Calculated properties

gaseous RuF(CO)4, name: tetracarbonylfluororuthenium / binary-encounter-Bethe (BEB) theory on G0W0 levels//ωB97X-D3(BJ) (remark: not checked against measurements) / electron-impact total ionization cross section (TICS) at 50 eV 16.0 Å² / electron-impact total ionization cross section (TICS) at 70 eV 17.9 Å² / electron-impact total ionization cross section (TICS) at 100 eV 18.4 Å² / electron-impact total ionization cross section (TICS) at 200 eV 15.9 Å² / electron-impact total ionization cross section (TICS) at 500 eV 9.97 Å² / electron-impact total ionization cross section (TICS) at 1000 eV 6.22 Å²
wurtzite zinc oxide, ($\mathrm{Li_{Zn}}$ + $\mathrm{Li_{Zn}}$) complex, charge -1, spin 1/2, about C1 symmetry, nucleus: O with 3 Zn at 1.93 to 1.94 Å and 1 Li at 1.95 Å, 3.0 Å from the atom with the most spin / DD-PBE0 on HSE06 geometries / ¹⁷O A$_{iso}$ -6.55 MHz / anisotropic ¹⁷O hyperfine coupling constant b (A∥ = a + 2b) -6.46 MHz / ¹⁷O NQCC 2.55 MHz / spin density integrated over the atom's Voronoi cell 0.036 electrons
diamond cubic silicon [Fd-3m, cubic], ($\mathrm{S_{Si}}$ + $\mathrm{Te_{Si}}$) complex, net magnetization 0 μB (q = +2), 1 μB (q = +1) / DD-r2SCAN (remark: such values missed their lab check) / E$_{em}$^vert (e⁻ capture, initial q = +2) 0.38 eV / vertical photoionisation energy for electron release from charge state +1 0.44 eV / vertical emission energy for radiative capture of a hole by the defect in charge state +1 0.71 eV / vertical excitation energy from the VBM to the defect level, initial charge state +2 0.76 eV
the reaction HCHO* → CH2* + O* on Rh(111) precovered with 2.5 Me-amd per nm², 1.57 nm² cell, Me-amd: N,N'-dimethylacetamidinate / rev-vdW-DF2 (remark: this method missed its lab check on clean surfaces' barriers; the clean surface's cell may differ in width) / TS energy shift, covered minus clean surface, gas-referenced -0.02 eV
thermal ALD of molybdenum films on Mo(321) from Mo(CO)6, with H2 as the second reactant, doses: 10 Pa for 2 s then 100 Pa for 10 s, with 5 s purges / a mean-field microkinetic model on rev-vdW-DF2 (worse than guessing on published processes) (remark: this model missed its lab check; every site acts as a step edge in the model; the model has no sink for the precursor's carbon, so any that stays limits growth; saturation is unsure, as dense layers rebuild the surface; unlimited, CVD-like growth from an endless supply of gas, with solid C favoured; not yet steady) / net Mo atom uptake per ALD cycle at 400 °C 5000 atoms/nm²
one H atom on free-standing graphene with a trivacancy / r2SCAN+rVV10 (remark: barely checked against measurements) / adsorption energy E$_{ads}$ at the most favourable site (referenced to the free atom, positive means bound) 4.92 eV / adsorption energy referenced to ½ H$_2$, at the deepest site -2.59 eV / ΔE vs a pristine-sheet adatom (deepest site) -4.07 eV
unpassivated diamond (100) 2×1 with symmetric dimers, Mo atom (bonded to 2 O and 2 Cl, and to 2 C of the surface) of intact adsorbed MoO2Cl2, surface coverage 0.99 nm⁻² / r2SCAN+rVV10 (remark: partly dissociated, with a bond stretched by over 18%) / vertical offset Δz from the highest non-H atom of the pre-adsorption surface 2.0 Å
amorphous In-Ga-Zn oxide (In:Ga:Zn = 2:1:2), Ga atom (bonded to 4 O; to 5 O without the defect; 2.03 Å from the defect) at an O vacancy (charge +2; the missing O was bonded to 2 In and 1 Ga; nearest metals Ga at 2.0 Å, In at 2.2 Å, In at 2.5 Å, Ga at 3.3 Å and Zn at 3.6 Å) / r²SCAN (remark: not checked against measurements; a learned potential made the glass; includes a lasting rearrangement of the glass; without the cell's charged background, about 0.2 eV higher per unit of positive charge; with the core hole its sign may differ) / initial-state Ga 1s core-level binding energy shift relative to the Ga average in the defect-free film -0.07 eV / initial-state ΔBE(Ga 1s) vs. the same atom without the defect 0.28 eV
In$_2$O$_3$ with an amorphous structure, one He atom, at one cell's bottleneck, in a ring of 4 In and 4 O atoms, centred 1.41 Å from the nearest atom of the undisturbed glass, closest contact He to In 2.17 Å / r2SCAN+rVV10 (remark: not checked against measurements; a learned potential made the glass; bonds of the glass change) / activation energy for permeation, from the gas phase to the top of the easiest path through the glass 1.39 eV / percolation barrier for diffusion through the glass, measured from the deepest site 1.20 eV / zero-point contribution to the permeation barrier 0.07 eV
•Si≡SiO2 dangling-bond center close to the interface between SiO$_2$ and (110)-oriented Si$_{0.75}$Ge$_{0.25}$ biaxially strained to Si, 1.4 Å into the amorphous SiO2 from interface 1, total charge 0, reaction: Si-H + NH3 → Si-NH2 + H2 / RPBE (remark: one path at one site in one model; an end point may not be fully relaxed; not checked against measurements) / energy of the final state relative to the initial state 0.00 eV
2H-aluminum nitride, ($\mathrm{Be_{Al}}$ + $\mathrm{Y_{Al}}$) complex, lowest formation energy configuration for each q / r²SCAN (remark: its two charges lie on unlike sites or axes; not checked against measurements) / (0/-1) charge transition level above the VBM 0.70 eV / pressure dependence of the (0/-1) level above E$_V$, d(E$_T$ − E$_V$)/dP 10 meV/GPa / pressure derivative of the (0/-1) level depth below the conduction-band minimum 32 meV/GPa
3C-gallium phosphide, $\mathrm{Ti_{Ga}}$, net magnetization 0 μB (q = +1), 1 μB (q = 0) / HSE06 + one-dimensional multiphonon theory (remark: other routes probably dominate; depends on where the coupling is taken; such values missed their lab check badly, and real capture can be far faster) / σ$_p$ (direct multiphonon, 300 K, q = 0) 1.3e-21 cm² / σ$_p$ (direct multiphonon, 150 K, q = 0) 2.5e-22 cm² / σ$_p$ (direct multiphonon, 450 K, q = 0) 4.6e-21 cm² / C$_p$ (300 K, direct multiphonon capture, defect charge q = 0 before capture) 1.8e-14 cm³/s / local Arrhenius activation energy of the cross-section for capturing a hole at charge 0, near 300 K 0.08 eV